formula, symmetry, case, theory, remark, workfunction [eV]
ordered Zr₀.₅Ti₀.₅N, #166, "(101̄0)-oriented surface, 3.6 Å thick film", GGA-PBEsol, -, 3.08
W₂MoSi₆, #21, "(001)-oriented surface, 6.6 Å thick film", DFT-LDA, -, 4.56
tetrataenite (NiFe), -, "(110)-oriented surface, 10.5 Å thick film", GGA-PBEsol, -, 4.74
Fe₂Co₃Al, #123, "(110)-oriented surface, 4.0 Å thick film", GGA-PBE, -, 4.72
rutile-type iridium(IV) oxide, -, "(100)-oriented surface, 9.0 Å thick film", GGA-PBE, -, 6.27
alpha-Sr₂VO₄, -, "(001)-oriented surface, 12.6 Å thick film", GGA-PBE, -, 1.79
L10 NiPt, -, "(110)-oriented surface, 9.5 Å thick film", WC, -, 5.29
MnCu, #166, "(112̄0)-oriented surface, 5.1 Å thick film", GGA-PBE, not the ground state, 4.03
SrNi₂As₂, #139, "(101)-oriented surface, 7.7 Å thick film", GGA-PBE, -, 4.30
full-Heusler MnNi₂Ge, -, "(110)-oriented surface, 8.2 Å thick film", GGA-PBEsol, -, 4.63
RuPd2NiGe2, P4/nmm, "(100) surface, 7.3 Å film", DFT-LDA, -, 4.96
Al2Ru, Fm-3m, "(110) surface, 4.1 Å film", DFT-LDA, -, 4.50